crystal; space group; functional; ratio of bulk to shear moduli (K/G); longitudinal wave velocity [km s⁻¹]; transverse wave speed cT [km s⁻¹]; vm [km s⁻¹]; Debye temp. [K]; minimum lattice thermal conductivity κ_min [W/(m K)]
rhombohedral lithium hexafluoroarsenate(V) (LiAsF6); R-3, no. 148; DFT (r2SCAN); 1.03; 3.80; 2.47; 2.71; 357; 0.95